DFT results

Within DFT (PBEsol), cubic AlN in F4̄3m, no. 216 (uniaxial strain ε = +0.8% along [111]) is found to have an E_strained − E_unstrained of 0.837 meV per atom and a tension-positive uniaxial stress of 3.321 GPa.

As2 In3 Sb1 in P3m1, no. 156 (uniaxial strain ε = -1.5% along [112̄0]) was studied in DFT (PBEsol), where its E_strained − E_unstrained equals 1.115 meV per atom and its tension-positive uniaxial stress equals -0.891 GPa.

Cu1 S2 Sb1 in Pnma, no. 62 (uniaxial strain ε = +0.5% along [001]) was studied in DFT (PBEsol), where its E_strained − E_unstrained equals 0.085 meV per atom and its tension-positive uniaxial stress equals 0.358 GPa.

Within PBE+D3(BJ), NbW3Se8 in Pmm2 (-1% biaxial strain in the (010) plane) is found to have an E_strained − E_unstrained of 2.961 meV per atom and a mean in-plane stress (negative in compression) of -2.320 GPa.

As1 In3 P1 Sb1 in Imm2, no. 44 ((001)-plane biaxial strain: +1.5%) was studied in PET-OMAD-S (machine-learned potential), where its E_strained − E_unstrained equals 2.488 meV per atom and its mean in-plane stress (negative in compression) equals 0.912 GPa.

ordered In₀.₁₂₅Al₀.₈₇₅N in Cm, no. 8 (uniaxial strain ε = +0.8% along [100]) was studied in PET-OMat-S (machine-learned potential), where its E_strained − E_unstrained equals 0.646 meV per atom and its tension-positive uniaxial stress equals 2.283 GPa.

Within DFT (PBEsol), Mg2 O3 Zn1 in P6̄m2, no. 187 ([11̄00] axis strained by +2.4%, remaining dimensions unchanged) is found to have an E_strained − E_unstrained of 3.721 meV per atom and a tension-positive uniaxial stress of 4.165 GPa.

Within DFT-LDA, ordered Sc₀.₇₅Al₀.₂₅N in R3̄m, no. 166 (uniaxial strain ε = -1% along [112̄0]) is found to have an E_strained − E_unstrained of 1.291 meV per atom and a tension-positive uniaxial stress of -4.107 GPa.